When Hf3As2Se9 (space group P31m) (carriers: electrons) is calculated with HSE06 with spin-orbit coupling where it matters, at 300 K, the electron density-of-states effective mass (HSE06) is 3.04 mₑ.
We ran HSE06 with spin-orbit coupling where it matters, at 300 K on orthorhombic GeS and found that its electron density-of-states effective mass (HSE06) is 0.35 mₑ.